## AlInYLa [F-43m]
DFT-r2SCAN results
λ at the reflectance dip: 480 nm
minimum reflectance of the dip: 60 %

## ZnCu2 [I41/amd]
DFT-r2SCAN results
λ at the reflectance dip: 450 nm
minimum reflectance of the dip: 44 %